Computed values

With HSE06, we obtain for the vacancy–N complex (V_Si–N_C) in zincblende SiC (3C polytype, charge 0, spin 3/2, about C3v symmetry, nucleus: C with 4 Si at 1.88 to 1.90 Å, 2.91 Å from the atom with the most spin, mean of 6 alike) (remark: a state with opposed spins is lower; not HSE06's ground state) an isotropic HFCC for ¹³C of 6.11 MHz, an axial component b of the carbon-13 hyperfine tensor (A∥ = a + 2b) of 1.51 MHz, an atomic spin population (Voronoi partitioning) of 0.040 electrons, an integrated s spin density inside the atomic PAW sphere of 0.003 electrons and a p-orbital spin population in the atom's PAW sphere of 0.022 electrons.
Calculations on Cu at a substitutional site in diamond (C) (charge 0, spin 3/2, about Td symmetry, nucleus: C with 4 C at 1.53 to 1.54 Å, 5.05 Å from the atom with the most spin, mean of 12 alike) with r²SCAN on HSE06 geometries (remark: in a test radical the isotropic part was over 25% off the all-electron value) yield an isotropic HFCC for ¹³C of 1.72 MHz and an axial component b of the carbon-13 hyperfine tensor (A∥ = a + 2b) of 0.46 MHz.